formula; case; functional; remark; result
amorphous SiO2 with 4.1 OH per nm²; (tert-butylimido)tris(dimethylamido)tantalum adsorbed, 1.45 nm² cell; transition-state theory on optB88-vdW//r2SCAN+rVV10; "not checked against measurements; one patch of a glass that a learned potential made; the slab has a lower form"; "kB T² d ln k_des/dT for molecular desorption at 250 °C 1.64 eV; log10[k_des,mol (s⁻¹)] at 150 °C 0.7; log10[k_des,mol (s⁻¹)] at 250 °C 4.4; log10[k_des,mol (s⁻¹)] at 350 °C 6.9; log10[k_des,mol (s⁻¹)] at 450 °C 8.7"
clean ruthenium (0001) surface; "bis(ethylcyclopentadienyl)ruthenium adsorbed on a full inhibitor layer of butylphosphonic acid (bound by BuPO3H2 → PC4H10O3* + ½ H2; 5.7 per nm²), less one molecule per cell,, 1.57 nm² cell"; transition-state theory on rev-vdW-DF2//r2SCAN+rVV10; "not checked against measurements; the reference layer relaxed to a lower form; with estimated vibrations"; "kB T² d ln k_des/dT for molecular desorption at 250 °C 0.56 eV; log10[k_des,mol (s⁻¹)] at 150 °C 11.5; log10[k_des,mol (s⁻¹)] at 250 °C 12.8"
bare Mo(110); "MoOCl4 adsorbed on a full inhibitor layer of acetylacetone (enol) (bound by Hacac → C5H7O2* + ½ H2; 3.3 per nm²), 1.54 nm² cell"; transition-state theory on rev-vdW-DF2//r2SCAN+rVV10; "not checked against measurements; each molecule is taken to wait as the bound ion; the adsorbed precursor is ionized, so this holds only at about one per cell; with estimated vibrations"; "kB T² d ln k_des/dT for molecular desorption at 400 °C 1.55 eV; log10[k_des,mol (s⁻¹)] at 250 °C 1.7; log10[k_des,mol (s⁻¹)] at 400 °C 5.0; log10[k_des,mol (s⁻¹)] at 550 °C 7.1"
amorphous Al2O3 with 7.2 OH per nm²; "Mo(CO)6 adsorbed on a full inhibitor layer of bis(dimethylamino)dimethylsilane (bound by SiMe2(NMe2)2 + H* → SiC4H12N* + C2H7N; 1.8 per nm²), less one molecule per cell,, 1.11 nm² cell"; transition-state theory on optB88-vdW//r2SCAN+rVV10; "not checked against measurements; one patch of a glass that a learned potential made; the slab has a lower form; with estimated vibrations"; "kB T² d ln k_des/dT for molecular desorption at 250 °C 0.81 eV; log10[k_des,mol (s⁻¹)] at 150 °C 6.7; log10[k_des,mol (s⁻¹)] at 250 °C 8.6; log10[k_des,mol (s⁻¹)] at 350 °C 9.8"
amorphous Si3N4 with 4.3 NH2 and 4.3 NH per nm²; "dimethylbis(methylcyclopentadienyl)hafnium adsorbed on a full inhibitor layer of acetylacetone (enol) (bound by Hacac + NH2* → C5H7O2* + NH3; 3.4 per nm²), 1.16 nm² cell"; transition-state theory on optB88-vdW//r2SCAN+rVV10; "not checked against measurements; one patch of a glass that a learned potential made; the slab has a lower form; with estimated vibrations"; "kB T² d ln k_des/dT for molecular desorption at 250 °C 0.87 eV; log10[k_des,mol (s⁻¹)] at 150 °C 8.0; log10[k_des,mol (s⁻¹)] at 250 °C 10.0; log10[k_des,mol (s⁻¹)] at 350 °C 11.3"
OH-terminated amorphous HfO₂ (6.7 OH nm⁻²); "trichloro(cyclopentadienyl)hafnium adsorbed on a full inhibitor layer of (dimethylamino)trimethylsilane (bound by SiMe3(NMe2) + H* → SiC3H9* + C2H7N; 2.5 per nm²), less one molecule per cell,, 1.19 nm² cell"; transition-state theory on HSE06-D3(BJ)//r2SCAN+rVV10; "not checked against measurements; one patch of a glass that a learned potential made; with estimated vibrations"; "kB T² d ln k_des/dT for molecular desorption at 250 °C 1.54 eV; log10[k_des,mol (s⁻¹)] at 150 °C 1.6; log10[k_des,mol (s⁻¹)] at 250 °C 5.1; log10[k_des,mol (s⁻¹)] at 350 °C 7.5"
clean tungsten (110) surface; "bis(cyclopentadienyl)dihydridomolybdenum adsorbed on a full inhibitor layer of aniline (bound by aniline → C6H6N* + ½ H2; 2.0 per nm²), 1.48 nm² cell"; transition-state theory on rev-vdW-DF2//r2SCAN+rVV10; "not checked against measurements; with estimated vibrations"; "kB T² d ln k_des/dT for molecular desorption at 250 °C 1.22 eV; log10[k_des,mol (s⁻¹)] at 150 °C 3.3; log10[k_des,mol (s⁻¹)] at 250 °C 6.1; log10[k_des,mol (s⁻¹)] at 350 °C 8.0"
clean copper (111) surface; "bis(ethylcyclopentadienyl)ruthenium adsorbed on a full inhibitor layer of 3-hexyne (bound by hexyne → C6H9* + ½ H2; 2.7 per nm²), 1.48 nm² cell"; transition-state theory on r2SCAN+rVV10; "not checked against measurements; with estimated vibrations"; "kB T² d ln k_des/dT for molecular desorption at 250 °C 0.56 eV; log10 of the pre-exponential for desorption of the adsorbed molecule without reaction, in s⁻¹, at 250 °C 18.2; log10[k_des,mol (s⁻¹)] at 150 °C 11.5; log10[k_des,mol (s⁻¹)] at 250 °C 12.8"